DFT results

Q: What does vdW-DF2 give for monoclinic SrInSn4 (space group C2/m, monoclinic)?
A: The density of electronic states g(E) within roughly 0.4 eV on either side of the Fermi level is 0.427 states/eV per atom.

Q: What does MS0 give for cubic Sc3ZnC (space group Pm-3m, cubic)?
A: The density of electronic states g(E) within roughly 0.4 eV on either side of the Fermi level is 0.847 states/eV per atom.